{"formula": "hexagonal BeNaSb", "sg": "P6_3/mmc, #194", "xc": "r2SCANh", "heat of formation [eV per atom]": -0.32}